DFT results

Q: What does r2SCAN with HSE06 band edges give for the ScAg4/InGaAs2 (110) contact (remark: this method failed its lab check)?
A: The φBn is -0.44 eV and the φBp is 0.96 eV.

Q: What does r2SCAN meta-GGA give for amorphous SiO2/largely crystalline HfO2 with an oxide layer whose cations are 75% Pr and 25% Ba (remark: a learned potential made the glass)?
A: The threshold voltage shift is -0.905 V, the thickness gain is 2.874 Å and the per-cation energy referenced to the corresponding crystalline oxide is -0.746 eV.